{"formula": "diffusion of the interstitial B along the (211) twin boundary in C11b WSi2", "xc": "r²SCAN", "remark": "not checked against measurements; some host atoms leave their sites in the lowest form", "energy barrier to migration along [1-20] [eV]": 1.20, "energy barrier to migration along [21-5] [eV]": 1.20, "minimum migration barrier over directions, relative to the bulk value [eV]": -0.52, "migration barrier in the easiest direction minus the bulk's, plus the segregation energy [eV]": -2.23}
{"formula": "gallium(III) phosphide (GaP)", "case": "Ru interstitial migration, path: the lowest for long-range travel, charge 0", "xc": "HSE", "remark": "not checked against measurements", "diffusion energy barrier [eV]": 0.87, "ΔVm (> 0 if the migration barrier rises under compression) [Å³]": 8.2, "minimum ∂Em/∂ε_biax over orientations, (001) plane, tensile strain positive [meV/%]": -54, "highest slope of migration energy vs. tensile biaxial strain in the (001) plane among hop orientations [meV/%]": -48, "smallest signed change in migration barrier per unit tensile strain over all orientations, uniaxial stress along [110] [meV/%]": -44, "(∂Em/∂ε)_max over orientations, uniaxial stress along [110], tension positive [meV/%]": -9}